Calculated properties

With one-shot HSE06 on r2SCAN+rVV10 orbitals and geometries, we obtain for an unsupported (1̄11) nanosheet comprising 6 cationic layers of m-ZrO₂ (P21/c) (bare, doped with 2 Gd for Zr and 1 O vacancy per 44 Å² cell, dopants in the outermost cation layer) (remark: not checked against measurements) a dopant solution energy (bixbyite Gd₂O₃ consumed, monoclinic ZrO₂ formed) of -0.367 eV per Gd. With HSE06 ΔSCF on r2SCAN geometries, we obtain for a complex of a N dopant on an O site and a C dopant on an O site (N_{O}–C_{O}) in monoclinic zirconia (P2₁/c) (charge +1, on the O site with 3 Zr at 2.05 to 2.16 Å, atom: N with 1 C at 1.28 Å and 3 Zr at 2.15 to 2.68 Å, part of the defect) (remark: such values missed their lab check) a N 1s core-level shift with respect to N_O in the -1 charge state of 2.48 eV. With LAK on r2SCAN geometries, we obtain for an O atom (bonded to 2 In and 1 Zn; 2.53 Å from the defect) at interstitial H (charge -1; as H on metal; nearest metals Zn at 1.6 Å, Zn at 1.7 Å, Ga at 2.7 Å, Zn at 3.1 Å and In at 3.1 Å) in low-density amorphous InGaZnO₄ (5.24 g/cm³) (remark: such values missed their lab check; a learned potential made the glass; usually not the lowest form at this charge) a C_Q (e²qQ/h) of ¹⁷O of 5.71 MHz. With DFT (LDA), we obtain for Lu/Ta co-doped orthorhombic Pbcn HfO₂ with 3.12% Lu and 3.12% Ta on the cation sites (stress-free, one quasi-random Hf30LuTaO64 cell) (remark: not checked against measurements) a shortest cell edge in the pseudocubic setting of 4.882 angstrom, an intermediate pseudo-cubic cell parameter of 5.151 angstrom and a longest edge of the pseudocubic cell of 5.649 angstrom. With r2SCAN-D4//ωB97X-D3(BJ), we obtain for gas-phase ligand exchange between HfI₄ and Al(CH₃)₃ to form Hf(CH₃)I₃ and Al(CH₃)₂I (remark: not checked against measurements; a lower saddle may exist; one step's saddle wasn't found in DFT) a singlet TS enthalpy at 298 K with respect to the isolated reactants (step 2 of 2) of 13.9 kJ/mol. With HSE06 on r2SCAN geometries, we obtain for an In atom (bonded to 6 O; 2.86 Å from the defect) at interstitial H (charge -1; as a hydroxyl; nearest metals Ga at 2.4 Å, In at 2.6 Å, In at 2.6 Å, In at 2.6 Å and In at 2.9 Å) in amorphous In-Ga-Zn oxide (In:Ga:Zn = 2:2:1) (remark: such values missed their lab check, which had only other elements; a learned potential made the glass; it may ionize in a larger cell; metals trap two of the electrons, and in HSE06 such forms are almost never as stable as charge +1; the sign means little, as η is near 1) a ¹¹⁵In quadrupolar coupling constant C_Q of -136 MHz. Calculations on Si on a lattice site (Si_{Cu}) in copper (Fm3̄m) with LAK + defect scattering theory yield a Δρ_0/c in the dilute limit of 3.76 μΩ cm per at.%. With optB88-vdW//r2SCAN+rVV10, we obtain for the reaction O-H* + HfCp2Cl2 → O-Hf(C5H5)2Cl* + HCl (HfCp2Cl2 = dichlorobis(cyclopentadienyl)hafnium) at a full inhibitor layer of bis(dimethylamino)dimethylsilane (bound by SiMe2(NMe2)2 + H* → SiC4H12N* + C2H7N; 1.7 per nm²) on a-HfO₂ with an OH site density of 6.7 sites/nm² (1.19 nm² cell) (remark: not checked against measurements; one patch of a glass that a learned potential made) a reaction energy between isolated reactants and isolated products of 1.08 eV. With RPBE//rev-vdW-DF2, we obtain for the elementary step Ti(cyclo[CCHCHCHCH])Cl₃* → TiCl₃* + cyclo[CCHCHCHCH]* over Al₃Ti(110) with Al termination an activation energy from the adsorbed reactant of 0.57 eV. Calculations on the gas-phase reaction GaMe2(iBu) → GaHMe2 + Me2C=CH2 with CCSD(T)//PBE0-D3(BJ) (remark: the same calculation in ωB97M-V missed its lab check) yield a ΔH‡_298K for a single step of 125.2 kJ/mol. Calculations on a loss peak (mostly the N-H stretch of hydrogen-bonded NH2 bonded to two Si; the lower in wavenumber of 2 such) in the infrared difference spectrum (after less before, reacting groups only, field normal to the surface, 20 cm-1 line width) of the step N-MoCl4* + NH3 → N-MoCl3(NH2)* + HCl (earlier: MoCl5 binds at N-H and loses Cl as HCl; one surface proton had also moved) on β-phase Si₃N₄ (0001) surface with areal densities of 6.0 NH₂/nm² and 6.0 NH/nm² (1.5 nm² cell) with r2SCAN+rVV10 (remark: such values missed their lab check in r2SCAN+rVV10; the product may have lower forms) yield a ν̃_harm of 2914 cm^-1. Calculations on P21/c HfO₂ co-doped with 6.25% Gd and 6.25% Sc on the cation sublattice, charge-compensated by vacancies on 3.12% of O sites (stress-free, one quasi-random Hf28Gd2Sc2O62 cell) with hybrid DFT (HSE06) (remark: not checked against measurements) yield a shortest cell edge in the pseudocubic setting of 5.164 angstrom, an intermediate pseudo-cubic cell parameter of 5.184 angstrom and a longest edge of the pseudocubic cell of 5.309 angstrom.